NbAlBa$_{2}$Se$_{6}$ (#123) by PET-OMat-S (machine-learned potential) → K$_{0}$ 55 GPa
TiHfSr$_{2}$O$_{6}$ (#87) by SevenNet-l3i5+D3(BJ) (machine-learned potential) → wavenumber of the lowest-lying optical phonon at the Brillouin zone centre (negative if imaginary) -38.22 cm^-1
CrLaKO$_{3}$ (#5), biaxially strained by +2.4% in the (001) plane, cell otherwise fixed by CHGNet 0.3.0 (machine-learned potential) → ΔE vs. the undeformed cell 10.23 meV/atom, direction-averaged in-plane stress σ$_{ip}$ (positive for tension) 4.203 GPa
TiZrSrBaO$_{6}$ (#129) by rigid-ion Morse (force field) → K$_{0}$ 171 GPa
SnBa$_{2}$O$_{4}$ (#139) by rigid-ion Morse (force field) → elastic tensor component C$_{44}$ 30.43 GPa, polycrystalline Poisson's ratio ν (Hill average) 0.292, longitudinal sound speed in the polycrystalline material 4.998 km s⁻¹, transverse wave speed c$_{T}$ in a polycrystalline solid 2.710 km s⁻¹, θ$_{D}$ from elastic constants 354.6 K
Mn$_{2}$Ti Laves phase, ε_[1$\bar{1}$00] = +3%, uniaxial by PBEsol → unit cell dimension a 4.762 angstrom, cell length c 7.663 angstrom, mass density 7.126 g/cm^3, avg. NN distance r$_{NN}$ 2.422 angstrom, minimum distance from Ti to its nearest neighbors 2.712 angstrom, maximum first-shell bond length around titanium 2.917 angstrom [lab value: unstrained Mn2Ti (MgZn2 type (C14), P63/mmc): a = 4.826, c = 7.924 Å]
Ti$_{3}$HfSi$_{4}$ (#6) by PET-MAD-S 1.6 (machine-learned potential) → ΔE$_{f}$ -0.80 eV/atom
GeSe, freestanding sheet by PBE → wavenumber of the lowest-lying optical phonon at the Brillouin zone centre (negative if imaginary) 69.06 cm^-1